DFT results

Formula; Symmetry; Case; Method; Remark; Result
BCl₂ on B/Ru(0001) at an B precoverage of 23.6 atoms/nm²; -; 1.02 nm² cell; optB88-vdW//rev-vdW-DF2; "the same calculation in rev-vdW-DF2 missed its lab check on clean surfaces; the layer has a lower arrangement that the search missed; the search may have missed a lower arrangement of the layer"; reaction energy to form it from the gases HCl, BH₃ and H₂ -3.04 eV
(101) face of alpha-cristobalite SiO₂ carrying 4.9 hydroxyls per square nanometre as single silanols; -; "surface O atom (bonded to Si, and to Mo of the adsorbate; 0.1 Å above the adsorbate-free surface's top heavy atom) beside the adsorbed product of the step O-MoOCl3* + H2S → O-MoOCl2(SH)* + HCl (earlier: MoOCl4 binds at O-H and loses Cl as HCl), coverage 0.61 per nm²"; r²SCAN+rVV10; the product may have lower forms; "oxygen–silicon bond length 1.65 Å; interatomic distance of the O-Mo bond (substrate to adsorbate) 1.84 Å"
Rh(CH₂CHCH₂)* → Rh(CH₂CHCH)* + H* on Rh(111); -; -; harmonic transition-state theory on r²SCAN+rVV10//rev-vdW-DF2; "the same calculation in rev-vdW-DF2 missed its lab check on barriers; the slab's lower magnetic state isn't used"; "log10 of the forward rate coefficient in s⁻¹ at 200 °C 8.5; log10 of the forward rate coefficient in s⁻¹ at 300 °C 9.1; log10 of the forward rate coefficient in s⁻¹ at 400 °C 9.5; log10 of the reverse rate coefficient in s⁻¹ per surface site at 300 °C, for unit coverages of the reacting species 5.6"
vacuum-separated ZrO₂ (111) slab containing 8 cation layers and constructed from the monoclinic structure (space group P21/c); -; with 4 × (O replaced by 2 F) on each face per 49 Å² cell; r²SCAN on r²SCAN+rVV10 geometries; not checked against measurements; "surface energy γ (mean of both faces, relative to the crystal and free HF and H2O at 0 K) -0.97 J/m2; excess energy over the bulk monoclinic (P21/c) polymorph and free HF and H₂O molecules at 0 K -187.0 meV per cation; reaction energy ΔEr of the pristine film with HF, releasing H₂O, per O replaced by 2 F (negative if favourable) -1.781 eV; unsigned vacuum potential jump ΔV_vac between opposite faces 0.00 eV"
a shorted capacitor of polar (Pca21) Hf0.5Zr0.5O2 (001) between Mo(110) electrodes; -; 8 cation planes thick, ordered alloy, bcc Mo strained to fit the film, abrupt single-domain model, polarization counted from cubic fluorite, with 1/2 H added for each outermost cation at its top interface, polarized away from the top interface; HSE06 band edges on the r²SCAN+rVV10 line-up; this method missed its lab check; "electron Schottky barrier height with polarization pointing away from the interface 1.98 eV; electron injection barrier at the electrode to which the polarization points 1.83 eV; hole barrier Φh at the interface with negative bound polarization charge 3.78 eV; φBp at the interface where P points from the film into the electrode 3.93 eV"
MoSi₂; I4/mmm, tetragonal; Ti_Mo center; DFT-r2SCAN; not checked against measurements; "formation energy relative to the most stable Ti site in the extreme Mo-rich limit, where a native defect has zero formation energy 3.18 eV; formation energy relative to the most stable Ti site in the extreme Si-rich limit, where a native defect has zero formation energy 0.00 eV; ΔEf relative to the most stable Ti site (midpoint chemical potentials) 0.00 eV"
hydrogenated amorphous carbon (a-C:H) with 36% H (modelled as C96H54); -; one HF molecule, at one cell's bottleneck, in a ring of 26 C atoms, centred 1.44 Å from the nearest atom of the undisturbed glass, closest contact H to C 1.64 Å; transition-state theory on r²SCAN+rVV10; "not checked against measurements; the glass is a bond-switching model; uncertain by an order of magnitude or more; a real film may be far more permeable"; "common logarithm of that cell's permeation coefficient in mol/(m s Pa) for a dilute gas at 200 °C -24.3; common logarithm of that cell's permeation coefficient in mol/(m s Pa) for a dilute gas at 400 °C -21.6"
Zn(CH₂)(CH₃) + CH₄ abstraction channel of the gas-phase Zn(CH₃)₂ + CH₃ reaction; -; -; ωB97X-D3(BJ); -; "charge on Zn in the first product from Hirshfeld population analysis 0.46 e; length of the newly formed C–H bond in the second product 1.10 Å; Mayer bond order of the new C-H bond in the second product 1.00; C Hirshfeld charge (product 2) -0.17 e"
SiMe3(NHSiMe3) adsorbed on bare NiSi(010), in the setting Pnma, whose b is the shortest axis; -; coverage 0.44 per nm², intact; rev-vdW-DF2; "not checked against measurements; the thin slab distorts; the surface is metastable, as it has a lower form; at best metastable, as a reacted form is lower in r2SCAN+rVV10"; adsorption energy (negative if bound) -0.75 eV
gaseous Se(SiMe3)Cl; -; name: chloro(trimethylsilyl)selenium; ωB97M-V without VV10//ωB97X-D3(BJ); not checked against measurements; mean electronic polarisability at zero frequency 15.9 Å³
polar orthorhombic (Pca21) Hf₀.₅Zr₀.₅O₂ with Sr on 6.25% of the cation sites and compensating vacancies on 3.12% of the O sites; -; (111) film at -2% biaxial strain, one quasi-random Hf15Zr15Sr2O62 cell, single domain, axis 1 the long one and 3 along the polarization as counted from fluorite; r²SCAN+rVV10; not checked against measurements; "elastic stiffness coefficient c44 (Voigt notation) 82 GPa; elastic stiffness coefficient c55 (Voigt notation) 78 GPa; elastic stiffness coefficient c66 (Voigt notation) 98 GPa"
gaseous Al(NEt2); -; name: (diethylamido)aluminium; PBE0-D3(BJ)//ωB97X-D3(BJ); -; vertical ionisation energy (VIE) 7.71 eV